First-principles data

- HfZr2GeO8 (Pmm2): mBJ hole effective mass (harmonic mean over directions) 1.593 mₑ
- BeCd$_{2}$ZnSe$_{4}$ (Pm, No. 6), -0.75% (100) biaxial strain: mBJ hole effective mass (harmonic mean over directions) 0.524 mₑ
- LaBiAl$_{2}$O$_{6}$ (P4$_{2}$/mcm, No. 132): DFT-PBE hole effective mass (harmonic mean over directions) 1.178 mₑ, energy relative to the ordered I-42m structure 2.330 meV/atom
- Sc$_{2}$TaBiO$_{8}$ (I-4, No. 82): r2SCAN+rVV10 hole effective mass (harmonic mean over directions) 1.924 mₑ